DFT results

When B4N3As [Amm2] is calculated with PBEsol, the mean atomic volume is 7.7 Å³/atom.